First-principles data

Cu3Au-type Mg3In by PET-OMat-S (machine-learned potential) => volume 23 Å³ per atom
Mo5RuAgAl in Pmm2 by hybrid DFT (HSE06) => volume 15 Å³ per atom
Sc2RuMg in P4/mmm, under 1.5 GPa by DFT (r2SCAN) => lowest optical phonon at the zone centre (negative if imaginary) 141.0 cm⁻¹
MgNi2In in P4/mmm by DFT (PBEsol) => resistivity times mean free path, ρλ (mean over directions) 8.131 10⁻¹⁶ Ω m², resistivity times mean free path, ρλ (in the basal plane) 8.246 10⁻¹⁶ Ω m², resistivity times mean free path, ρλ (along c) 7.911 10⁻¹⁶ Ω m², Poisson's ratio (Hill average) 0.340, longitudinal speed of sound in a polycrystal 4.882 km/s, transverse speed of sound in a polycrystal 2.402 km/s
Ag10PtAu in Fmmm, ε_biax = -1.5% in the (100) plane by MACE-MPA-0 (machine-learned potential) => energy relative to the unstrained cell 3.904 meV/atom, mean in-plane stress, positive in tension -2.365 GPa
SrMgZn2Si2 in C2/m by DFT (r2SCAN) => density of states within about 0.4 eV of the Fermi level 0.161 states/eV per atom
TeS2 in P-3m1, (0001) plane strained biaxially by +3%, remaining dimensions unchanged by r2SCAN+D3(BJ) => mean distance to the nearest neighbour 2.707 Å, shortest distance from Te to its first shell of neighbours 2.707 Å, longest distance from Te to its first shell of neighbours 2.707 Å
Al2B in P-3m1 by r2SCAN+SOC => formation energy 0.0 eV per atom
Sr2Zn3Al4Si in P-4m2 by DFT (PBEsol) => volume 20 Å³ per atom
LaLuZrGa2 in I-4m2 by DFT (PBEsol) => elastic constant C33 129.5 GPa, elastic constant C44 40.68 GPa, Poisson's ratio (Hill average) 0.293, longitudinal speed of sound in a polycrystal 3.965 km/s, transverse speed of sound in a polycrystal 2.144 km/s, elastic Debye temperature 247.2 K
Ba6ZrSe5S3 in Fmm2 by hybrid DFT (HSE06) (remark: doubtful: it includes the strain energy of another functional's geometry) => formation energy -2.2 eV per atom
Zr3S3SeTe2 in Cm, (001) plane strained biaxially by +3%, remaining dimensions unchanged by r2SCAN+D3(BJ) (remark: without LO-TO splitting) => highest zone-center phonon frequency 319 cm⁻¹
SrMg2P2 in I4/mmm by PET-OMat-S (machine-learned potential) => lowest optical phonon at the zone centre (negative if imaginary) 43.34 cm⁻¹
Li4AgBr5 in R3m by vdW-DF-cx => volume 27 Å³ per atom
SrCaGe2TeS3 in Pm by DFT (PBEsol) => elastic Debye temperature 250.5 K
SnGe2SiTe8 in P-4 by hybrid DFT (HSE06) => theoretical smallest direct gap 1.258 eV
Fe2PdAl3 in P-3m1 by HISS (remark: doubtful: a missing or small moment may come from starting with too little spin, or none) => highest zone-centre vibration of the computed cell 383.2 cm⁻¹
LiCdBO3 in P-1 by M06-2X => theoretical smallest direct gap 7.276 eV
Sc4HfRu in P4/mmm by PBEsol+DMFT => theoretical band gap 0.0 eV
Zn4SeTe3 in Pmm2 by DFT (r2SCAN) => lattice constant a 4.251 Å, lattice constant b 8.505 Å, lattice constant c 5.983 Å, density 5.553 g/cm³, mean distance to the nearest neighbour 2.556 Å
V4W in R-3m by PET-OMat-S (machine-learned potential) => shear modulus (Hill average) 30.75 GPa, Young's modulus (Hill average) 87.51 GPa, elastic constant C11 229.3 GPa, elastic constant C12 164.5 GPa, elastic constant C13 174.3 GPa, elastic constant C33 216.2 GPa
AuAg3 in I4/mmm, -3% biaxial strain in the (001) plane, other dimensions held by EAM (force field) (remark: without LO-TO splitting) => highest zone-center phonon frequency 195 cm⁻¹
CaMn2NAs in Cmcm by PET-OMat-S (machine-learned potential) (remark: not the ground state) => volume 14 Å³ per atom
LaPtCu2 in R3m by HSEsol => lowest optical phonon at the zone centre (negative if imaginary) 75.41 cm⁻¹
NiGeO3 in R3c by hybrid DFT (HSE06) (remark: not the ground state) => theoretical band gap 3.0 eV
Ba2BiTaO6 in C2/m, -1% uniaxial strain along [001] by DFT (PBEsol) => volume 15 Å³ per atom
Sc3HfZr2P6 in C2/m by hybrid DFT (HSE06) => volume 18 Å³ per atom
ZnPbP2 in P-4m2 by DFT (r2SCAN) => volume 24 Å³ per atom
FeNi2Ag in R-3m by r2SCAN-L => density of states within about 0.2 eV of the Fermi level 0.878 states/eV per atom, mean Fermi velocity 3.747 10⁵ m/s, spin polarisation near the Fermi level -65.44 %, largest spin moment on one atom 2.843 μB
ZrPt2Ni in P4/mmm by AM05 => density of states within about 0.4 eV of the Fermi level 0.388 states/eV per atom
CdMg5S5Se in P3m1 by hybrid DFT (HSE06) => theoretical band gap 3.3 eV
TiSe2 in P63mc, ε_biax = +0.8% in the (0001) plane by r2SCAN+D3(BJ) (remark: without LO-TO splitting) => highest zone-center phonon frequency 313 cm⁻¹